- Ag1 Ga2 Pd1 Sr1 in I-4m2: r2SCAN worst-axis ρ_0λ 15.9 ×10⁻¹⁶ Ω m²
- CrRh4Ir in Cmmm: r2SCAN worst-axis ρ_0λ 7.77 ×10⁻¹⁶ Ω m², current spin polarisation P 38 %
- Ba2 Ge4 Ni1 Zn3 in P-4m2: r2SCAN worst-axis ρ_0λ 46.2 ×10⁻¹⁶ Ω m²
- YNi2Sn in P63/mmc: r2SCAN worst-axis ρ_0λ 22.0 ×10⁻¹⁶ Ω m²
- B2 Ge1 Mo5 in I4/mcm: r2SCAN worst-axis ρ_0λ 10.5 ×10⁻¹⁶ Ω m²
- Se2 Sn1 Y4 in Cmcm: r2SCAN+rVV10 worst-axis ρ_0λ 55.9 ×10⁻¹⁶ Ω m², current spin polarisation P 13 %
- Ag1 K2 Pd3 in R-3m: r2SCAN worst-axis ρ_0λ 54.0 ×10⁻¹⁶ Ω m²
- Au4 Sb1 Sn1 in P1: r2SCAN worst-axis ρ_0λ 16.3 ×10⁻¹⁶ Ω m²
- Ni3 Rh2 in I4/mmm: r2SCAN worst-axis ρ_0λ 9.43 ×10⁻¹⁶ Ω m², current spin polarisation P 24 %
- Se1 Y5 in Cm: r2SCAN worst-axis ρ_0λ 80.6 ×10⁻¹⁶ Ω m², current spin polarisation P -11 %
- AgAl in P21/m: r2SCAN worst-axis ρ_0λ 18.3 ×10⁻¹⁶ Ω m²
- SrAuSb in P-6m2: r2SCAN+rVV10 worst-axis ρ_0λ 65.0 ×10⁻¹⁶ Ω m²